DFT results

Calculations on B2PAs [I-42d] (-0.8% uniaxial strain along [001]) with optB88-vdW yield a calculated band gap of 1.15 eV. With DSH, we obtain for GaI2 [Cm] a calculated band gap of 3.70 eV. Calculations on a 2D form of OsReO6 with r²SCAN+rVV10 yield a calculated band gap of 0.00 eV. Calculations on RuAl4Ni5 [P3m1] (at the lattice parameters of RuCo4Ni5) with DFT-HSE06 yield a calculated band gap of 0.00 eV. Calculations on PtCuF4 [Immm] with DFT-HSE06 yield a calculated band gap of 0.00 eV. With DFT-HSE06, we obtain for Ba2Sc2S5 [Ima2] a calculated band gap of 2.49 eV. Calculations on CoFe6Ni7 [P4/mmm] (at a pressure of 1.5 GPa) with DFT-r2SCAN yield a calculated band gap of 0.00 eV. With HSEsol+SOC, we obtain for NaBa4Ta3O12 [Im-3m] (+3% shear strain between [110] and [001]) a calculated band gap of 4.40 eV. Calculations on BiSbP2Te6 [Cm] (-3% biaxial strain in the (100) plane) with DFT (LDA) (remark: doubtful: the gap is so narrow that the bands may be crossed or inverted) yield a calculated band gap of 0.12 eV. Calculations on TaW4Mo4 [I4/mmm] with DFT-HSE06 yield a calculated band gap of 0.00 eV. Calculations on TiCo2PtSi4 [Pm] with WC yield a calculated band gap of 0.00 eV. With HISS, we obtain for TiMnIrGe [F-43m] a calculated band gap of 1.65 eV.